First-principles data

- amorphous gallium-zinc oxide (1:2 Ga:Zn), O atom (bonded to 1 Ga and 2 Zn; 2.83 Å from the defect) at interstitial H (charge +1; as a hydroxyl; nearest metals Ga at 2.4 Å, Zn at 2.4 Å, Zn at 2.5 Å, Zn at 2.9 Å and Zn at 3.0 Å): r²SCAN (remark: such values missed their lab check; a learned potential made the glass; includes a lasting rearrangement of the glass) ¹⁷O C_Q 3.28 MHz, EFG asymmetry parameter η 0.88
- amorphous gallium-zinc oxide (5:1 Ga:Zn), O atom (bonded to 3 Ga; 3.18 Å from the defect) at an O vacancy (charge +2; the missing O was bonded to 3 Ga; nearest metals Ga at 1.8 Å, Ga at 2.4 Å, Ga at 2.6 Å, Ga at 2.9 Å and Ga at 3.3 Å): HSE06 on r2SCAN geometries (remark: such values missed their lab check; a learned potential made the glass; includes a lasting rearrangement of the glass) ¹⁷O C_Q 6.03 MHz
- amorphous Ga₂O₃, O atom (bonded to 3 Ga; 3.54 Å from the defect) at interstitial H (charge -1; as a hydroxyl; nearest metals Ga at 2.4 Å, Ga at 2.6 Å, Ga at 3.0 Å, Ga at 3.4 Å and Ga at 3.4 Å): LAK on r2SCAN geometries (remark: such values missed their lab check; a learned potential made the glass; metals trap two of the electrons; includes a lasting rearrangement of the glass) ¹⁷O C_Q 5.33 MHz
- non-crystalline In–Ga–Zn oxide with [In]:[Ga]:[Zn] = 2:1:3, O atom (bonded to 2 In, 1 Ga and 2 Zn; 3.19 Å from the defect) at an O vacancy with one H 2.6 Å away (charge -1; as H on metal; the missing O was bonded to 3 In and 1 Zn; the metals nearest to the vacant site are In at 1.8 Å, Zn at 2.3 Å, In at 2.3 Å, In at 2.6 Å and Zn at 2.8 Å): r²SCAN (remark: such values missed their lab check; a learned potential made the glass; it may ionize in a larger cell; metals trap two of the electrons, and in HSE06 such forms are almost never as stable as charge +1) ¹⁷O C_Q 1.34 MHz, EFG asymmetry parameter η 0.47
- amorphous indium-gallium oxide (1:1 In:Ga), O atom (bonded to 2 In and 1 Ga; to 2 In and 2 Ga without the defect; 2.73 Å from the defect) at an O vacancy with one H 3.4 Å away (charge -1; as H on metal; the missing O was bonded to 3 In and 1 Ga; the metals nearest to the vacant site are In at 1.5 Å, In at 2.0 Å, Ga at 2.2 Å, In at 3.3 Å and Ga at 3.6 Å): r²SCAN (remark: such values missed their lab check; a learned potential made the glass; metals trap two of the electrons, and in HSE06 such forms are almost never as stable as charge +1) ¹⁷O C_Q 4.53 MHz, EFG asymmetry parameter η 0.56
- amorphous indium-gallium oxide (1:2 In:Ga), O atom (bonded to 1 In and 2 Ga; 2.52 Å from the defect) at interstitial H (charge -1; as a hydroxyl; nearest metals Ga at 2.4 Å, Ga at 2.5 Å, Ga at 2.7 Å, Ga at 2.8 Å and In at 3.2 Å): r²SCAN (remark: such values missed their lab check; a learned potential made the glass; it may ionize in a larger cell; metals trap two of the electrons, and in HSE06 such forms are almost never as stable as charge +1) ¹⁷O C_Q 5.63 MHz, EFG asymmetry parameter η 0.42
- non-crystalline In–Ga–Zn oxide with [In]:[Ga]:[Zn] = 1:2:1, O atom (bonded to 2 In and 1 Ga at 1.85 to 2.09 Å), sample 5, generated by quenching, no defect introduced: HSE06 on r2SCAN geometries (remark: such values missed their lab check; a learned potential made the glass) ¹⁷O C_Q 4.51 MHz
- amorphous gallium-zinc oxide (1:1 Ga:Zn), O atom (bonded to 2 Ga and 2 Zn at 1.88 to 2.06 Å), sample 3, generated by quenching, no defect introduced: HSE06 on r2SCAN geometries (remark: such values missed their lab check; a learned potential made the glass; the sign means little, as η is near 1) ¹⁷O C_Q 3.21 MHz
- amorphous gallium-zinc oxide (1:5 Ga:Zn), O atom (bonded to 1 Ga and 3 Zn; 3.02 Å from the defect) at interstitial H (charge -1; as a hydroxyl; nearest metals Zn at 2.4 Å, Zn at 2.4 Å, Zn at 2.5 Å, Ga at 2.6 Å and Zn at 2.8 Å): HSE06 on r2SCAN geometries (remark: such values missed their lab check; a learned potential made the glass; metals trap two of the electrons, and in HSE06 such forms are almost never as stable as charge +1) ¹⁷O C_Q 5.03 MHz
- amorphous In-Ga-Zn oxide (In:Ga:Zn = 3:2:1), O atom (bonded to 1 In, 1 Ga and 1 Zn; 2.96 Å from the defect) at an O vacancy (charge +2; the missing O was bonded to 1 In, 1 Ga and 1 Zn; nearest metals Ga at 2.2 Å, In at 2.5 Å, Zn at 2.6 Å, In at 3.1 Å and Ga at 3.5 Å): LAK on r2SCAN geometries (remark: such values missed their lab check; a learned potential made the glass) ¹⁷O C_Q 4.03 MHz
- non-crystalline In–Ga–Zn oxide with [In]:[Ga]:[Zn] = 3:1:1, O atom (bonded to 3 In and 1 Ga; 3.65 Å from the defect) at an O vacancy (charge 0; the missing O was bonded to 2 In and 2 Zn; nearest metals Zn at 1.5 Å, In at 1.9 Å, In at 2.3 Å, Zn at 2.3 Å and Zn at 3.5 Å): HSE06 on r2SCAN geometries (remark: such values missed their lab check; a learned potential made the glass; it may ionize in a larger cell) ¹⁷O C_Q -3.93 MHz
- amorphous indium-zinc oxide (5:1 In:Zn), O atom (bonded to 4 In; 3.87 Å from the defect) at interstitial H (charge -1; as a hydroxyl; nearest metals Zn at 2.5 Å, Zn at 2.6 Å, In at 2.7 Å, In at 2.7 Å and In at 2.8 Å): HSE06 on r2SCAN geometries (remark: such values missed their lab check; a learned potential made the glass; it may ionize in a larger cell; metals trap two of the electrons, and in HSE06 such forms are almost never as stable as charge +1) ¹⁷O C_Q 1.84 MHz